[PBEsol] Nb₂O₂F₃ (C2/c), +3% (001) biaxial strain, out-of-plane dimension fixed: energy relative to the unstrained cell = 16.95 meV/atom, mean in-plane stress, positive in tension = 7.122 GPa
[SevenNet-l3i5 (machine-learned potential)] MgCd2ZnO4 (P3m1), -1.2% biaxial strain in the (10-10) plane: energy relative to the unstrained cell = 1.793 meV/atom, mean in-plane stress, positive in tension = -1.639 GPa